Q: What does rVV10 give for ordered SnS₀.₂₅Se₀.₂₅Te₀.₅ (space group Pm) (on the lattice of Ge4SSeTe2)?
A: The mean distance to the closest neighbouring atom is 2.771 angstrom and the Sn-site bond distance averaged over the first neighbor shell is 2.827 angstrom.

Task: estimate the PET-OMAD-S (machine-learned potential) result for Ge₂BiIn₃Se₈ (space group C222).
Answer: volume 25 Å^3/atom

Task: estimate the DFT (PBEsol) result for WTaSi₂ (space group P-6m2).
Answer: electronic density of states near the Fermi level (within about 0.2 eV) 0.468 states/eV per atom and mean magnitude of the group velocity on the Fermi surface 4.779 10⁵ m/s

Q: What does SevenNet-l3i5 (machine-learned potential) give for Mn₃Fe₃Ge₂ (space group R-3m)?
A: The formation enthalpy is -0.1 eV atom⁻¹.

Q: What does DFT (LDA) give for ordered Cd₀.₄Zn₀.₆S₀.₆Se₀.₄ (space group R3m) (-0.8% biaxial strain in the (0001) plane)?
A: The electron band mass is 0.11 m₀.

Task: estimate the DFT (PBE) result for ScOH (space group Fddd) (on the lattice of InOH).
Answer: mean distance to the closest neighbouring atom 2.074 angstrom and avg. NN distance at the Sc site (6 neighbors) 2.132 angstrom

Q: What does DFT (PBEsol) give for Hf6O (space group P-31m)?
A: The volume is 19 Å^3/atom.

Q: What does DFT (PBE) give for CdHg3STe3 (space group Pmm2)?
A: The formation enthalpy is -0.2 eV atom⁻¹.

Q: What does hybrid DFT (HSE06) give for ordered CoGe₀.₂₅Si₀.₇₅ (space group R3) (+1.5% uniaxial strain along [0001])?
A: The calculated band gap is 0.0 eV.

Task: estimate the DFT (PBE) result for Si₃C (space group R3m) (-4.5% uniaxial strain along [1-100], other dimensions held).
Answer: electronic density of states near the Fermi level (within about 0.2 eV) 0.209 states/eV per atom, mean magnitude of the group velocity on the Fermi surface 7.620 10⁵ m/s, strain energy Es 13.03 meV atom⁻¹ and longitudinal stress in uniaxial tension (+) or compression (−) -6.410 GPa

Q: What does SCAN give for AlNbC₂ (space group R-3m)?
A: The electronic density of states near the Fermi level (within about 0.2 eV) is 0.150 states/eV per atom and the mean magnitude of the group velocity on the Fermi surface is 7.322 10⁵ m/s.

Q: What does DFT (PBEsol) give for TiMoN (space group P3m1)?
A: The frequency of the lowest Γ-point optical mode (negative values denote imaginary frequencies) is 197.7 cm-1.